Calculated properties

wurtzite GaN (space group P63mc), Fe on Ga's site next to Sc on Ga's site, charge +1, spin 2, about C1 symmetry, nucleus: Ga with 4 N at 1.92 to 1.98 Å, 3.23 Å from the atom with the most spin
functional: PBEsol on HSE06 geometries
nuclear quadrupole coupling constant (NQCC) of gallium-69: 17.6 MHz
Voronoi spin population of the atom: 0.017 electrons